Relaxed structures from a DFT study of the reaction O-Si(SiCl3)Cl2* + H2O2 → O-Si(SiCl3)Cl(OOH)* + HCl (co-reactant's ligand exchange; following O-H* + Si2Cl6 → O-Si(SiCl3)Cl2* + HCl; the grafted Si is bonded to one O of the surface; SiCl3 = trichlorosilyl) on α-cristobalite SiO2(101) with 4.9 single silanols per nm²

They can include metastable forms, forms that only their symmetry keeps from distorting, and reference structures, such as a clean host or a free molecule. Many lattices were held, and may come from another functional. Learned potentials proposed many of the starting structures, and made any amorphous part.

A slab (5 Cl, 17 H, 66 O and 34 Si atoms), relaxed in r2SCAN+rVV10 with the first 40 atoms held:
122
Lattice="12.8567 0 0 -2.0524 12.6918 0 0 0 25" pbc="T T F"
H 7.08 2.814 6
H 3.353 5.987 6
H -0.375 9.16 6
H 8.755 12.333 6
H 1.73 0.184 6.474
H 10.859 3.357 6.474
H 7.132 6.53 6.474
H 3.405 9.703 6.474
O 5.86 1.102 7.332
O 2.133 4.275 7.332
O 11.262 7.448 7.332
O 7.535 10.621 7.332
Si 6.589 2.542 7.355
Si 2.862 5.715 7.355
Si -0.866 8.888 7.355
Si 8.264 12.061 7.355
Si 2.254 0.294 7.843
O 9.266 0.518 7.774
Si 11.383 3.467 7.843
O 5.539 3.691 7.774
Si 7.656 6.64 7.843
O 1.812 6.864 7.774
Si 3.929 9.813 7.843
O 10.942 10.037 7.774
O 0 2.816 7.898
O 9.129 5.989 7.898
O 5.402 9.162 7.898
O 1.675 12.335 7.898
Si 5.232 0.017 8.345
O 2.383 1.84 8.29
Si 1.505 3.19 8.345
O 11.512 5.013 8.29
Si 10.634 6.363 8.345
O 7.785 8.186 8.29
Si 6.907 9.536 8.345
O 4.058 11.358 8.29
O 7.806 2.577 8.414
O 4.078 5.75 8.414
O 0.351 8.923 8.414
O 9.48 12.096 8.414
Si 9.11 1.723 8.85
Si 1.649 8.061 8.849
O 10.41 2.679 8.865
Si 5.378 4.893 8.852
O 6.68 5.849 8.865
O 2.952 9.019 8.867
Si 10.778 11.237 8.854
O -0.774 12.191 8.866
O 5.247 0.643 9.833
O 1.536 3.839 9.822
O 10.673 7.02 9.816
O 6.907 10.173 9.831
O 1.453 7.425 10.322
O 10.556 10.668 10.348
O 8.947 1.162 10.355
O 5.186 4.323 10.353
O 9.174 5.402 11.221
Si 4.575 0.469 11.287
O 0.099 2.196 11.264
Si 0.874 3.618 11.271
Si 9.987 6.802 11.253
O 5.442 8.585 11.326
Si 6.26 9.981 11.294
O 1.653 11.803 11.325
O 3.619 1.733 11.589
O -0.139 4.836 11.594
O 8.986 8.025 11.572
O 5.268 11.216 11.618
Si 1.937 7.72 11.839
Si 9.437 1.426 11.878
Si 5.679 4.567 11.877
Si 11.063 10.87 11.876
O 7.147 3.943 12.114
O 3.391 7.08 12.121
O 2.072 9.306 12.055
O -0.334 10.218 12.063
O 10.892 0.795 12.159
O 9.558 2.998 12.224
O 5.807 6.14 12.218
O -1.651 12.439 12.241
O 5.747 0.467 12.406
Si 12.45 1.136 12.392
O 2.029 3.666 12.406
Si 8.686 4.349 12.358
O 11.14 6.797 12.391
Si 4.928 7.48 12.394
O 7.433 9.994 12.405
Si 1.203 10.634 12.356
Si -0.381 5.958 12.737
Si 5.054 12.359 12.739
O 8.353 0.688 12.824
Si 3.364 2.823 12.76
O 0.874 6.99 12.835
Si 8.748 9.114 12.753
O 4.628 3.829 12.861
O 10.016 10.114 12.853
O 8.892 5.042 13.82
O -0.156 1.795 13.861
O 5.046 8.058 13.916
O 1.463 11.174 13.859
O 8.409 8.348 14.146
H 0.749 1.731 14.201
O 3.012 2.1 14.174
H 9.75 4.902 14.242
O -0.66 5.26 14.181
O 4.905 11.661 14.193
H -0.273 4.392 14.344
H 8.728 7.443 14.251
H 5.927 8.249 14.269
H 3.581 1.389 14.489
H 1.753 10.493 14.491
H 3.42 8.463 14.779
H 1.405 7.207 14.929
O 2.487 8.739 14.866
Cl 6.649 2.559 15.301
Cl 9.875 1.775 15.612
O 1.913 7.649 15.63
Si 5.293 11.836 15.751
Si 7.988 1.336 16.244
Cl 6.781 10.526 16.209
Cl 3.643 11.422 16.863
Cl 7.886 1.644 18.25

A slab (5 Cl, 15 H, 64 O and 34 Si atoms), relaxed in r2SCAN+rVV10 with the first 40 atoms held:
118
Lattice="12.8567 0 0 -2.0524 12.6918 0 0 0 25" pbc="T T F"
H 7.08 2.814 6
H 3.353 5.987 6
H -0.375 9.16 6
H 8.755 12.333 6
H 1.73 0.184 6.474
H 10.859 3.357 6.474
H 7.132 6.53 6.474
H 3.405 9.703 6.474
O 5.86 1.102 7.332
O 2.133 4.275 7.332
O 11.262 7.448 7.332
O 7.535 10.621 7.332
Si 6.589 2.542 7.355
Si 2.862 5.715 7.355
Si -0.866 8.888 7.355
Si 8.264 12.061 7.355
Si 2.254 0.294 7.843
O 9.266 0.518 7.774
Si 11.383 3.467 7.843
O 5.539 3.691 7.774
Si 7.656 6.64 7.843
O 1.812 6.864 7.774
Si 3.929 9.813 7.843
O 10.942 10.037 7.774
O 0 2.816 7.898
O 9.129 5.989 7.898
O 5.402 9.162 7.898
O 1.675 12.335 7.898
Si 5.232 0.017 8.345
O 2.383 1.84 8.29
Si 1.505 3.19 8.345
O 11.512 5.013 8.29
Si 10.634 6.363 8.345
O 7.785 8.186 8.29
Si 6.907 9.536 8.345
O 4.058 11.358 8.29
O 7.806 2.577 8.414
O 4.078 5.75 8.414
O 0.351 8.923 8.414
O 9.48 12.096 8.414
Si 9.107 1.721 8.846
Si 5.376 4.893 8.845
O 10.409 2.676 8.868
O 6.682 5.844 8.868
Si 1.653 8.066 8.856
O 2.955 9.023 8.865
Si 10.776 11.238 8.85
O -0.773 12.189 8.868
O 5.275 0.641 9.833
O 1.532 3.812 9.838
O 10.675 6.989 9.832
O 6.927 10.175 9.829
O 8.918 1.138 10.339
O 5.156 4.294 10.328
O 10.533 10.668 10.34
O 1.479 7.496 10.356
Si 4.619 0.38 11.279
O 0.125 2.125 11.27
Si 0.895 3.55 11.297
O 9.251 5.335 11.284
Si 10.053 6.743 11.296
O 5.56 8.482 11.285
Si 6.312 9.91 11.295
O 1.769 11.669 11.258
O 3.608 1.592 11.622
O 9.035 7.947 11.641
O -0.117 4.751 11.665
O 5.276 11.099 11.661
Si 5.709 4.49 11.834
Si 11.095 10.83 11.849
Si 9.446 1.339 11.854
Si 1.996 7.691 11.883
O -0.298 10.168 11.945
O 7.172 3.819 11.985
O 10.9 0.678 12.06
O 3.47 7.062 12.075
O 5.857 6.044 12.222
O 9.573 2.899 12.254
Si 8.69 4.249 12.335
O 2.095 9.252 12.288
Si 1.21 10.596 12.348
O -1.608 12.389 12.264
O 5.782 0.387 12.408
Si 12.436 1.062 12.37
O 2.064 3.527 12.421
O 11.218 6.734 12.413
Si 5.011 7.417 12.386
O 7.496 9.956 12.394
O 8.386 0.589 12.817
Si 3.421 2.724 12.763
O 4.688 3.724 12.833
Si -0.298 5.903 12.803
O 0.967 6.9 12.839
Si 8.802 9.081 12.775
Si 5.08 12.267 12.751
O 10.084 10.064 12.852
O 8.841 4.94 13.808
O 1.327 11.203 13.844
O 12.528 1.701 13.861
O 5.165 8.007 13.883
H 1.047 12.109 14.011
H 0.539 1.939 14.207
O 3.198 1.988 14.204
H 6.056 8.181 14.213
O 8.448 8.389 14.203
O 4.933 11.613 14.227
O -0.424 5.267 14.284
H 11.716 4.642 14.431
H 8.898 7.564 14.413
H 8.46 4.448 14.544
H 3.901 2.061 14.856
Cl 6.731 2.684 15.306
Cl 9.853 1.645 15.665
Si 5.044 11.888 15.805
Si 7.944 1.32 16.284
Cl 3.192 11.866 16.645
Cl 6.219 10.473 16.658
Cl 7.818 1.683 18.28

A slab (4 Cl, 16 H, 66 O and 34 Si atoms), relaxed in r2SCAN+rVV10 with the first 40 atoms held:
120
Lattice="12.8567 0 0 -2.0524 12.6918 0 0 0 25" pbc="T T F"
H 7.08 2.814 6
H 3.353 5.987 6
H -0.375 9.16 6
H 8.755 12.333 6
H 1.73 0.184 6.474
H 10.859 3.357 6.474
H 7.132 6.53 6.474
H 3.405 9.703 6.474
O 5.86 1.102 7.332
O 2.133 4.275 7.332
O 11.262 7.448 7.332
O 7.535 10.621 7.332
Si 6.589 2.542 7.355
Si 2.862 5.715 7.355
Si -0.866 8.888 7.355
Si 8.264 12.061 7.355
Si 2.254 0.294 7.843
O 9.266 0.518 7.774
Si 11.383 3.467 7.843
O 5.539 3.691 7.774
Si 7.656 6.64 7.843
O 1.812 6.864 7.774
Si 3.929 9.813 7.843
O 10.942 10.037 7.774
O 0 2.816 7.898
O 9.129 5.989 7.898
O 5.402 9.162 7.898
O 1.675 12.335 7.898
Si 5.232 0.017 8.345
O 2.383 1.84 8.29
Si 1.505 3.19 8.345
O 11.512 5.013 8.29
Si 10.634 6.363 8.345
O 7.785 8.186 8.29
Si 6.907 9.536 8.345
O 4.058 11.358 8.29
O 7.806 2.577 8.414
O 4.078 5.75 8.414
O 0.351 8.923 8.414
O 9.48 12.096 8.414
Si 9.11 1.722 8.849
O 10.409 2.679 8.864
Si 5.379 4.893 8.853
O 6.679 5.851 8.865
Si 1.649 8.066 8.853
O 2.955 9.019 8.868
Si 10.778 11.237 8.855
O -0.773 12.19 8.867
O 5.232 0.633 9.836
O 1.536 3.839 9.821
O 10.665 7.02 9.816
O 6.916 10.161 9.832
O 1.442 7.491 10.349
O 8.942 1.155 10.351
O 5.2 4.318 10.354
O 10.557 10.669 10.351
O 0.123 2.145 11.235
O 9.17 5.381 11.212
Si 4.577 0.419 11.294
Si 0.871 3.581 11.263
Si 9.979 6.784 11.251
O 5.438 8.567 11.32
Si 6.257 9.966 11.287
O 1.736 11.698 11.333
O 3.575 1.644 11.615
O -0.175 4.77 11.589
O 8.971 7.999 11.58
O 5.272 11.212 11.585
Si 9.442 1.411 11.871
Si 5.678 4.54 11.888
Si 1.912 7.676 11.887
Si 11.062 10.854 11.881
O 10.897 0.777 12.139
O 7.151 3.934 12.146
O 3.385 7.053 12.109
O -0.328 10.21 12.056
O 9.562 2.981 12.222
O 5.79 6.115 12.246
O 2.046 9.233 12.299
O -1.653 12.415 12.275
O 5.764 0.474 12.396
Si 12.453 1.118 12.384
O 2.028 3.631 12.394
Si 8.696 4.336 12.363
O 11.136 6.773 12.382
Si 4.916 7.462 12.386
O 7.426 9.98 12.402
Si 1.197 10.608 12.413
Si -0.412 5.891 12.737
Si 5.066 12.351 12.713
O 8.368 0.669 12.823
Si 3.35 2.772 12.76
O 4.626 3.764 12.84
O 0.866 6.881 12.832
Si 8.736 9.097 12.752
O 10.016 10.084 12.849
O -0.169 1.816 13.838
O 8.934 5.022 13.822
O 5.039 8.071 13.902
O 1.362 11.245 13.892
O -0.781 5.163 14.147
O 8.378 8.346 14.15
O 4.897 11.609 14.135
H 0.73 1.75 14.194
O 2.992 2.081 14.187
H 9.843 4.976 14.159
H 5.935 8.207 14.246
H -0.406 4.288 14.31
H 8.719 7.453 14.281
H 3.549 1.361 14.509
H 1.904 10.764 14.536
H 3.848 9.034 14.877
O 3.338 9.626 15.48
Cl 8.293 11.527 15.703
Si 4.746 11.665 15.733
Cl 5.258 0.23 16.237
Cl 8.885 1.764 16.208
O 4.459 10.136 16.293
Si 6.743 12.464 16.634
Cl 6.867 12.187 18.641

A slab (4 Cl, 16 H, 66 O and 34 Si atoms), relaxed in r2SCAN+rVV10 with the first 40 atoms held:
120
Lattice="12.8567 0 0 -2.0524 12.6918 0 0 0 25" pbc="T T F"
H 7.08 2.814 6
H 3.353 5.987 6
H -0.375 9.16 6
H 8.755 12.333 6
H 1.73 0.184 6.474
H 10.859 3.357 6.474
H 7.132 6.53 6.474
H 3.405 9.703 6.474
O 5.86 1.102 7.332
O 2.133 4.275 7.332
O 11.262 7.448 7.332
O 7.535 10.621 7.332
Si 6.589 2.542 7.355
Si 2.862 5.715 7.355
Si -0.866 8.888 7.355
Si 8.264 12.061 7.355
Si 2.254 0.294 7.843
O 9.266 0.518 7.774
Si 11.383 3.467 7.843
O 5.539 3.691 7.774
Si 7.656 6.64 7.843
O 1.812 6.864 7.774
Si 3.929 9.813 7.843
O 10.942 10.037 7.774
O 0 2.816 7.898
O 9.129 5.989 7.898
O 5.402 9.162 7.898
O 1.675 12.335 7.898
Si 5.232 0.017 8.345
O 2.383 1.84 8.29
Si 1.505 3.19 8.345
O 11.512 5.013 8.29
Si 10.634 6.363 8.345
O 7.785 8.186 8.29
Si 6.907 9.536 8.345
O 4.058 11.358 8.29
O 7.806 2.577 8.414
O 4.078 5.75 8.414
O 0.351 8.923 8.414
O 9.48 12.096 8.414
Si 9.109 1.723 8.85
Si 10.78 11.24 8.848
O 10.411 2.677 8.865
Si 5.377 4.891 8.858
O 6.679 5.849 8.865
Si 1.644 8.063 8.851
O 2.954 9.014 8.87
O -0.77 12.19 8.868
O 5.272 0.637 9.834
O 1.561 3.846 9.814
O 10.674 7.019 9.816
O 6.893 10.13 9.854
O 1.376 7.49 10.335
O 10.559 10.675 10.344
O 8.948 1.157 10.355
O 5.202 4.303 10.354
O 0.212 2.079 11.186
O 9.239 5.315 11.189
Si 4.66 0.367 11.298
Si 0.922 3.534 11.256
Si 10.03 6.725 11.258
O 1.884 11.612 11.302
O 5.54 8.495 11.436
Si 6.327 9.899 11.351
O 3.602 1.534 11.648
O -0.153 4.682 11.615
O 9.002 7.909 11.642
O 5.326 11.111 11.743
Si 1.941 7.598 11.847
Si -1.721 10.83 11.848
Si 9.493 1.381 11.865
Si 5.7 4.489 11.888
O 3.412 6.948 11.884
O -0.249 10.185 11.947
O 10.962 0.757 12.078
O 7.187 3.888 12.096
O 9.599 2.941 12.26
Si 8.723 4.296 12.346
O 5.792 6.042 12.304
O 2.079 9.144 12.318
O -1.593 12.378 12.296
O 5.847 0.441 12.397
Si 12.514 1.088 12.351
O 2.089 3.578 12.374
O 11.201 6.718 12.372
Si 4.88 7.377 12.418
O 7.555 9.946 12.409
Si 1.274 10.541 12.352
Si -0.362 5.822 12.749
O 8.464 0.602 12.837
Si 3.388 2.696 12.76
O 4.683 3.657 12.836
O 0.932 6.79 12.826
Si 8.853 9.057 12.771
O 10.147 10.017 12.835
Si 5.129 12.321 12.794
O -0.122 1.831 13.786
O 8.925 5.024 13.795
O 1.404 11.256 13.811
O 4.715 7.875 13.932
H 0.777 1.78 14.148
O 3.005 2.014 14.19
H 9.823 4.978 14.156
O -0.737 5.112 14.165
H 8.643 7.373 14.225
O 8.654 8.342 14.232
H -0.422 4.209 14.298
O 4.911 11.76 14.3
H 3.449 1.188 14.416
H 5.333 8.468 14.396
H 1.476 10.691 14.586
O 6.18 9.743 15.221
Cl 9.157 11.864 15.265
Si 5.674 11.274 15.633
H 7.824 8.995 15.688
Cl 9.289 1.816 15.874
O 7.099 9.312 16.277
Si 7.528 12.532 16.292
Cl 4.318 11.213 17.147
Cl 7.861 12.337 18.286

A slab (4 Cl, 16 H, 66 O and 34 Si atoms), relaxed in r2SCAN+rVV10 with the first 40 atoms held:
120
Lattice="12.8567 0 0 -2.0524 12.6918 0 0 0 25" pbc="T T F"
H 7.08 2.814 6
H 3.353 5.987 6
H -0.375 9.16 6
H 8.755 12.333 6
H 1.73 0.184 6.474
H 10.859 3.357 6.474
H 7.132 6.53 6.474
H 3.405 9.703 6.474
O 5.86 1.102 7.332
O 2.133 4.275 7.332
O 11.262 7.448 7.332
O 7.535 10.621 7.332
Si 6.589 2.542 7.355
Si 2.862 5.715 7.355
Si -0.866 8.888 7.355
Si 8.264 12.061 7.355
Si 2.254 0.294 7.843
O 9.266 0.518 7.774
Si 11.383 3.467 7.843
O 5.539 3.691 7.774
Si 7.656 6.64 7.843
O 1.812 6.864 7.774
Si 3.929 9.813 7.843
O 10.942 10.037 7.774
O 0 2.816 7.898
O 9.129 5.989 7.898
O 5.402 9.162 7.898
O 1.675 12.335 7.898
Si 5.232 0.017 8.345
O 2.383 1.84 8.29
Si 1.505 3.19 8.345
O 11.512 5.013 8.29
Si 10.634 6.363 8.345
O 7.785 8.186 8.29
Si 6.907 9.536 8.345
O 4.058 11.358 8.29
O 7.806 2.577 8.414
O 4.078 5.75 8.414
O 0.351 8.923 8.414
O 9.48 12.096 8.414
Si 9.11 1.722 8.851
O 10.411 2.677 8.864
Si 5.379 4.894 8.851
O 6.68 5.85 8.864
Si 1.648 8.063 8.851
O 2.951 9.022 8.869
Si 10.776 11.237 8.85
O -0.771 12.186 8.869
O 5.217 0.617 9.849
O 1.546 3.832 9.823
O 10.683 7.03 9.81
O 6.922 10.167 9.831
O 5.201 4.309 10.346
O 1.438 7.464 10.336
O 10.536 10.664 10.34
O 8.947 1.163 10.358
O 0.178 2.108 11.244
O 9.239 5.34 11.18
Si 10.016 6.759 11.247
Si 4.614 0.424 11.332
Si 0.903 3.556 11.271
O 5.462 8.549 11.296
Si 6.284 9.941 11.295
O 1.757 11.71 11.414
O -0.159 4.726 11.61
O 8.988 7.95 11.594
O 5.3 11.177 11.635
O 3.622 1.644 11.693
Si 9.469 1.397 11.876
Si 5.719 4.553 11.863
Si 1.947 7.63 11.863
Si 11.063 10.821 11.861
O 3.423 7.015 12.046
O -0.328 10.151 11.984
O 10.93 0.757 12.11
O 7.19 3.928 12.088
O 5.847 6.122 12.21
O 9.592 2.961 12.255
Si 8.73 4.323 12.342
O 2.053 9.196 12.264
O -1.625 12.373 12.279
O 5.814 0.447 12.413
Si 12.484 1.082 12.38
O 2.063 3.619 12.395
O 11.181 6.759 12.369
Si 4.943 7.453 12.379
O 7.461 9.94 12.402
Si 1.186 10.546 12.37
Si -0.38 5.867 12.742
O 8.412 0.641 12.833
Si 3.403 2.811 12.804
O 4.678 3.801 12.846
O 0.912 6.84 12.827
Si 8.765 9.052 12.765
O 10.043 10.046 12.846
Si 5.11 12.319 12.757
O -0.157 1.766 13.843
O 8.943 5.06 13.783
O 5.009 8.04 13.883
O 1.287 11.118 13.907
H 0.73 1.702 14.223
H 9.828 4.976 14.168
O -0.756 5.169 14.164
H 8.674 7.377 14.244
O 8.454 8.316 14.176
O 4.951 11.619 14.207
O 3.062 2.199 14.266
H 5.866 8.27 14.261
H -0.37 4.305 14.354
H 1.178 10.469 14.611
H 2.144 12.341 14.749
H 3.761 1.925 14.874
Cl 6.789 2.832 15.285
O 4.683 0.213 15.399
Si 4.788 11.954 15.778
Cl 9.728 1.428 15.873
Si 7.737 1.349 16.318
O 3.198 11.843 16.258
Cl 5.709 10.505 16.865
Cl 7.494 1.674 18.313

A slab (4 Cl, 16 H, 66 O and 34 Si atoms), relaxed in r2SCAN+rVV10 with the first 40 atoms held:
120
Lattice="12.8567 0 0 -2.0524 12.6918 0 0 0 25" pbc="T T F"
H 7.08 2.814 6
H 3.353 5.987 6
H -0.375 9.16 6
H 8.755 12.333 6
H 1.73 0.184 6.474
H 10.859 3.357 6.474
H 7.132 6.53 6.474
H 3.405 9.703 6.474
O 5.86 1.102 7.332
O 2.133 4.275 7.332
O 11.262 7.448 7.332
O 7.535 10.621 7.332
Si 6.589 2.542 7.355
Si 2.862 5.715 7.355
Si -0.866 8.888 7.355
Si 8.264 12.061 7.355
Si 2.254 0.294 7.843
O 9.266 0.518 7.774
Si 11.383 3.467 7.843
O 5.539 3.691 7.774
Si 7.656 6.64 7.843
O 1.812 6.864 7.774
Si 3.929 9.813 7.843
O 10.942 10.037 7.774
O 0 2.816 7.898
O 9.129 5.989 7.898
O 5.402 9.162 7.898
O 1.675 12.335 7.898
Si 5.232 0.017 8.345
O 2.383 1.84 8.29
Si 1.505 3.19 8.345
O 11.512 5.013 8.29
Si 10.634 6.363 8.345
O 7.785 8.186 8.29
Si 6.907 9.536 8.345
O 4.058 11.358 8.29
O 7.806 2.577 8.414
O 4.078 5.75 8.414
O 0.351 8.923 8.414
O 9.48 12.096 8.414
Si 9.11 1.722 8.848
O 10.409 2.679 8.865
Si 5.38 4.893 8.853
O 6.679 5.852 8.865
Si 1.65 8.066 8.852
O 2.955 9.019 8.869
Si 10.778 11.237 8.854
O -0.773 12.19 8.867
O 5.232 0.634 9.836
O 1.534 3.837 9.822
O 10.664 7.021 9.816
O 6.914 10.165 9.83
O 8.944 1.147 10.347
O 1.444 7.49 10.349
O 10.558 10.666 10.349
O 5.204 4.317 10.354
O 0.117 2.153 11.245
O 9.169 5.388 11.218
Si 4.578 0.423 11.295
Si 0.87 3.586 11.267
Si 9.978 6.79 11.252
O 5.441 8.57 11.322
Si 6.257 9.971 11.287
O 1.736 11.704 11.334
O 3.578 1.65 11.616
O -0.17 4.78 11.593
O 8.973 8.008 11.581
O 5.269 11.214 11.588
Si 9.446 1.407 11.866
Si 5.683 4.542 11.887
Si 1.917 7.68 11.885
Si 11.068 10.854 11.877
O 10.899 0.771 12.139
O 7.154 3.934 12.15
O 3.389 7.054 12.11
O -0.323 10.208 12.053
O 9.567 2.979 12.204
O 5.795 6.117 12.242
O 2.054 9.238 12.292
O -1.645 12.416 12.264
O 5.764 0.478 12.397
Si 12.454 1.115 12.387
O 2.029 3.634 12.397
Si 8.701 4.332 12.363
O 11.137 6.782 12.382
Si 4.92 7.463 12.386
O 7.428 9.99 12.399
Si 1.201 10.609 12.412
Si -0.409 5.903 12.738
Si 5.067 12.355 12.715
O 8.37 0.671 12.82
Si 3.353 2.777 12.762
O 4.628 3.771 12.84
O 0.87 6.891 12.834
Si 8.738 9.108 12.751
O 10.022 10.089 12.849
O -0.169 1.794 13.848
O 8.946 4.999 13.829
O 5.044 8.069 13.903
O 1.361 11.237 13.895
O 4.901 11.616 14.139
H 0.73 1.729 14.202
O 3.001 2.087 14.191
H 9.859 4.961 14.154
O -0.784 5.186 14.152
H 5.94 8.206 14.245
O 8.371 8.365 14.151
H 8.751 7.494 14.315
H -0.366 4.341 14.356
H 3.563 1.373 14.514
H 1.917 10.76 14.53
H 3.85 9.033 14.868
O 3.338 9.624 15.47
Cl 8.29 11.459 15.733
Si 4.75 11.664 15.738
Cl 5.266 0.231 16.248
Cl 8.932 1.733 16.186
O 4.456 10.133 16.288
Si 6.755 12.441 16.64
Cl 6.873 12.197 18.652

A slab (4 Cl, 16 H, 66 O and 34 Si atoms), relaxed in r2SCAN+rVV10 with the first 40 atoms held:
120
Lattice="12.8567 0 0 -2.0524 12.6918 0 0 0 25" pbc="T T F"
H 7.08 2.814 6
H 3.353 5.987 6
H -0.375 9.16 6
H 8.755 12.333 6
H 1.73 0.184 6.474
H 10.859 3.357 6.474
H 7.132 6.53 6.474
H 3.405 9.703 6.474
O 5.86 1.102 7.332
O 2.133 4.275 7.332
O 11.262 7.448 7.332
O 7.535 10.621 7.332
Si 6.589 2.542 7.355
Si 2.862 5.715 7.355
Si -0.866 8.888 7.355
Si 8.264 12.061 7.355
Si 2.254 0.294 7.843
O 9.266 0.518 7.774
Si 11.383 3.467 7.843
O 5.539 3.691 7.774
Si 7.656 6.64 7.843
O 1.812 6.864 7.774
Si 3.929 9.813 7.843
O 10.942 10.037 7.774
O 0 2.816 7.898
O 9.129 5.989 7.898
O 5.402 9.162 7.898
O 1.675 12.335 7.898
Si 5.232 0.017 8.345
O 2.383 1.84 8.29
Si 1.505 3.19 8.345
O 11.512 5.013 8.29
Si 10.634 6.363 8.345
O 7.785 8.186 8.29
Si 6.907 9.536 8.345
O 4.058 11.358 8.29
O 7.806 2.577 8.414
O 4.078 5.75 8.414
O 0.351 8.923 8.414
O 9.48 12.096 8.414
Si 9.108 1.722 8.848
O 10.411 2.676 8.865
Si 5.38 4.893 8.851
O 6.68 5.849 8.865
Si 1.649 8.065 8.857
O 2.954 9.02 8.867
Si 10.776 11.239 8.851
O -0.772 12.188 8.868
O 5.261 0.627 9.838
O 1.543 3.805 9.839
O 10.667 7.018 9.816
O 6.921 10.161 9.832
O 8.924 1.155 10.346
O 5.197 4.306 10.345
O 10.53 10.681 10.346
O 1.437 7.507 10.359
O 0.106 2.109 11.24
O 9.211 5.341 11.205
Si 4.6 0.387 11.284
Si 0.882 3.533 11.282
Si 9.997 6.757 11.255
O 5.466 8.533 11.3
Si 6.272 9.934 11.291
O 1.739 11.674 11.291
O 3.589 1.607 11.601
O -0.141 4.733 11.626
O 8.976 7.956 11.601
O 5.275 11.167 11.61
Si 9.423 1.383 11.869
Si 5.695 4.539 11.87
Si 1.928 7.671 11.897
Si 11.046 10.835 11.871
O -0.341 10.185 11.999
O 10.875 0.723 12.105
O 7.164 3.918 12.113
O 3.402 7.051 12.076
O 9.567 2.946 12.244
O 5.801 6.102 12.236
O 2.027 9.23 12.332
O -1.653 12.39 12.306
O 5.749 0.396 12.422
Si 12.42 1.081 12.377
O 2.026 3.517 12.433
Si 8.709 4.31 12.358
O 11.165 6.753 12.373
Si 4.931 7.458 12.399
O 7.443 9.948 12.404
Si 1.175 10.593 12.363
Si 5.068 12.293 12.747
O 8.348 0.644 12.817
Si 3.402 2.729 12.755
O 4.644 3.755 12.825
Si -0.387 5.876 12.752
O 0.893 6.859 12.84
Si 8.746 9.061 12.768
O 10.023 10.057 12.847
O -0.259 1.783 13.841
O 8.924 5.014 13.812
O 5.019 8.053 13.895
O 1.321 11.208 13.873
H 1.118 12.14 14.02
O 3.201 1.964 14.186
H 9.82 4.955 14.177
O -0.77 5.17 14.169
O 8.429 8.331 14.18
O 4.939 11.575 14.183
H 0.595 1.668 14.274
H -0.395 4.3 14.348
H 8.682 7.405 14.277
H 5.874 8.289 14.274
H 3.924 2.029 14.822
H 2.327 10.551 15.235
Cl 6.481 2.557 15.305
Si 4.89 11.757 15.786
Cl 9.577 1.55 15.879
O 2.913 10.337 15.993
Si 7.627 1.221 16.377
O 3.344 11.705 16.355
Cl 6.111 10.367 16.616
Cl 7.372 1.591 18.357
